Calculated properties

rhombohedral KIBr2 (R-3m) / DFT-HSE06 / conduction-band effective mass 0.78 m_0